C₁₇H₁₄BrNO₄ (space group P-1) by r2SCAN+rVV10 -> nearest neighbours (H–O) 0.97 Å, nearest neighbours (H–N) 1.01 Å, nearest neighbours (C–H) 1.08 Å, nearest neighbours (C–O) 1.22 Å, nearest neighbours (C–N) 1.37 Å, nearest neighbours (C–C) 1.38 Å
Li₂GaH₅ (space group I4₁/amd) by DFT-r2SCAN -> nearest neighbours (Ga–H) 1.58 Å, nearest neighbours (Li–H) 1.98 Å
Fe₄Co₃ (space group I4/mmm) by DFT-r2SCAN -> nearest neighbours (Fe–Co) 2.45 Å
NiPtZnAl (space group F-43m) by DFT-r2SCAN -> nearest neighbours (Ni–Al) 2.57 Å, nearest neighbours (Ni–Zn) 2.57 Å, nearest neighbours (Pt–Zn) 2.57 Å
Hf₂Se₃ (space group P2₁/m) by DFT-r2SCAN -> nearest neighbours (Hf–Se) 2.64 Å
K₂PdTeSe (space group Imm2) by r2SCAN+rVV10 -> nearest neighbours (Pd–Se) 2.52 Å, nearest neighbours (Pd–Te) 2.63 Å, nearest neighbours (K–Se) 3.39 Å
Nb₂Mn₃Ga (space group C2) by DFT-r2SCAN -> nearest neighbours (Mn–Mn) 2.43 Å, nearest neighbours (Mn–Ga) 2.50 Å, nearest neighbours (Nb–Mn) 2.87 Å
LaCo₂P₂ (space group P4/nmm) by DFT-r2SCAN -> nearest neighbours (Co–P) 2.25 Å, nearest neighbours (La–P) 3.03 Å
NpCu4Al8 (space group I4/mmm) by DFT-r2SCAN -> nearest neighbours (Cu–Cu) 2.54 Å, nearest neighbours (Cu–Al) 2.55 Å, nearest neighbours (Al–Al) 2.67 Å, nearest neighbours (Np–Al) 3.05 Å
Sc₂HfAl₉ (space group P4/mmm) by DFT-r2SCAN -> nearest neighbours (Sc–Al) 2.87 Å, nearest neighbours (Al–Al) 2.88 Å, nearest neighbours (Hf–Al) 2.88 Å
Rb₂CeBr₆ (space group P2₁/c) by r2SCAN+rVV10 -> nearest neighbours (Ce–Br) 2.78 Å, nearest neighbours (Rb–Br) 3.46 Å
Sr₃Ga₄Ge₂ (space group C2/m) by DFT-r2SCAN -> nearest neighbours (Ga–Ga) 2.43 Å, nearest neighbours (Ga–Ge) 2.50 Å, nearest neighbours (Sr–Ga) 3.32 Å
Ba₂MnTiO₆ (space group Fm-3m) by r2SCAN+U -> nearest neighbours (Mn–O) 1.95 Å, nearest neighbours (Ti–O) 2.00 Å, nearest neighbours (Ba–O) 2.79 Å
C₃₀H₂₂N₂O₂S₄ (space group P-1) by r2SCAN+rVV10 -> nearest neighbours (C–H) 1.08 Å, nearest neighbours (C–O) 1.21 Å, nearest neighbours (C–C) 1.37 Å, nearest neighbours (C–N) 1.37 Å, nearest neighbours (C–S) 1.65 Å
BiCu₃Ni₄O₁₂ (space group Im-3) by r2SCAN+U -> nearest neighbours (Cu–O) 1.86 Å, nearest neighbours (Ni–O) 1.94 Å, nearest neighbours (Bi–O) 2.57 Å
VMoAs₄ (space group Cm) by DFT-r2SCAN -> nearest neighbours (As–As) 2.44 Å, nearest neighbours (V–As) 2.53 Å, nearest neighbours (Mo–As) 2.58 Å
CdP₂O₆ (space group P2₁2₁2₁) by DFT-r2SCAN -> nearest neighbours (P–O) 1.48 Å, nearest neighbours (Cd–O) 2.19 Å
LaCu₆P₂ (space group P4/mmm) by DFT-r2SCAN -> nearest neighbours (Cu–P) 2.30 Å, nearest neighbours (Cu–Cu) 2.51 Å, nearest neighbours (La–P) 3.16 Å
Zn₃(VO)₂(PO₄)₄ (space group Fmm2) by DFT-r2SCAN -> nearest neighbours (P–O) 1.48 Å, nearest neighbours (V–O) 1.56 Å, nearest neighbours (Zn–O) 1.88 Å
CdCoPu₂O₈ (space group Cmmm) by r2SCAN+U -> nearest neighbours (Pu–O) 1.90 Å, nearest neighbours (Co–O) 2.03 Å, nearest neighbours (Cd–O) 2.13 Å
Sr₅Mg₄In (space group P4/mmm) by DFT-r2SCAN -> nearest neighbours (Sr–In) 3.52 Å, nearest neighbours (Sr–Mg) 3.62 Å
Na₂AlF₆ (space group P2₁/c) by DFT-r2SCAN -> nearest neighbours (Al–F) 1.78 Å, nearest neighbours (Na–F) 2.30 Å
Sc₃Ru₄Sn (space group R-3m) by DFT-r2SCAN -> nearest neighbours (Sc–Ru) 2.72 Å, nearest neighbours (Ru–Sn) 2.73 Å
Fe₃NiPt₁₂ (space group P4/mmm) by DFT-r2SCAN -> nearest neighbours (Fe–Pt) 2.69 Å, nearest neighbours (Ni–Pt) 2.74 Å, nearest neighbours (Pt–Pt) 2.74 Å
CuSe3O9 (space group Cc) by r2SCAN+U -> nearest neighbours (Se–O) 1.60 Å, nearest neighbours (Cu–O) 1.92 Å
K₃Ce₂TiSe₆ (space group C2/m) by r2SCAN+rVV10 -> nearest neighbours (Ti–Se) 2.68 Å, nearest neighbours (Ce–Se) 2.96 Å, nearest neighbours (K–Se) 3.22 Å
CeTcMnSi₂ (space group I-4m2) by DFT-r2SCAN -> nearest neighbours (Mn–Si) 2.44 Å, nearest neighbours (Tc–Si) 2.44 Å, nearest neighbours (Ce–Si) 3.13 Å
K2TlCdF5 (space group Immm) by DFT-r2SCAN -> nearest neighbours (Cd–F) 2.15 Å, nearest neighbours (K–F) 2.56 Å, nearest neighbours (Tl–F) 3.10 Å
Y2Cu4Zn3Al (space group P-4m2) by DFT-r2SCAN -> nearest neighbours (Cu–Zn) 2.41 Å, nearest neighbours (Cu–Al) 2.48 Å, nearest neighbours (Y–Cu) 3.04 Å
La₂RhAu₃Al₄ (space group P-4m2) by DFT-r2SCAN -> nearest neighbours (Au–Al) 2.53 Å, nearest neighbours (Rh–Al) 2.53 Å, nearest neighbours (La–Au) 3.35 Å
NbAuB (space group Cmcm) by DFT-r2SCAN -> nearest neighbours (B–B) 1.72 Å, nearest neighbours (Nb–B) 2.36 Å, nearest neighbours (Au–B) 2.74 Å
C16H28Co2N2O22P4 (space group P-1) by r2SCAN+rVV10 -> nearest neighbours (Co–O) 1.98 Å